DFT results

N transfer from adsorbed CH3C(CH2)(CH3)N to the Mo/Si-terminated tetragonal MoSi2(110) surface to give CH3C(CH2)CH3* and N* | harmonic transition-state theory on r2SCAN+rVV10//rev-vdW-DF2 (remark: the same calculation in rev-vdW-DF2 missed its lab check on barriers) | log10 of the forward rate constant in s⁻¹ (200 °C): 8.3 | log10 of the forward rate constant in s⁻¹ (300 °C): 9.2 | log10 of the forward rate constant in s⁻¹ (400 °C): 9.9 | log10 of the backward rate constant in s⁻¹ (300 °C, per site at unit coverages): 4.4